GGA-PBEsol predicts that the Vac$_{\mathrm{Ag}}$[0] defect in AgAlSeTe [I2$_1$2$_1$2$_1$, No. 24] (32-atom supercell) has an average nearest-neighbor outward relaxation at the defect site of -0.213 Å and a largest host-atom relaxation distance of 0.286 Å.
GGA-PBE gives the Ta$_{\mathrm{Nb}}$[0] defect (site 2 of 2) in TaNb$_2$BiO$_{10}$ [Amm2, No. 38] (28-atom supercell) an average nearest-neighbor outward relaxation at the defect site of 0.000 Å and a largest host-atom relaxation distance of 0.015 Å.
GGA-PBEsol predicts that a neutral Si vacancy in β-tin Si [I41/amd] (32-atom cell) has an average nearest-neighbor outward relaxation at the defect site of 0.027 Å and a largest host-atom relaxation distance of 0.104 Å.
GGA-PBEsol predicts that the Cu$_{\mathrm{Se}}$[0] defect in BaCu$_2$Se$_2$ [I4/mmm, No. 139] (25-atom supercell) has an average nearest-neighbor outward relaxation at the defect site of -0.282 Å and a largest host-atom relaxation distance of 0.402 Å.
r²SCAN predicts that a neutral Mo-on-Nb antisite in Ti2NbMoN4 [P-3m1] (32-atom cell) has an average nearest-neighbor outward relaxation at the defect site of -0.014 Å and a largest host-atom relaxation distance of 0.019 Å.
GGA-PBE gives the Vac$_{\mathrm{Ge}}$[0] defect in B20 CoGe [P2$_1$3, No. 198] (32-atom supercell) an average nearest-neighbor outward relaxation at the defect site of -0.037 Å and a largest host-atom relaxation distance of 0.152 Å.
rev-vdW-DF2 predicts that the Mo$_{\mathrm{Te}}$[0] defect in MoSTe [P-3m1, No. 164] (biaxially strained by +3% in the (0001) plane (ordered-cell indices), supercell of 24 atoms) has an average nearest-neighbor outward relaxation at the defect site of -0.078 Å and a largest host-atom relaxation distance of 0.095 Å.
GGA-PBEsol predicts that a neutral Sn-on-Si antisite in SnSiO4 [Cmmm] (24-atom cell) has an average nearest-neighbor outward relaxation at the defect site of 0.174 Å and a largest host-atom relaxation distance of 0.205 Å.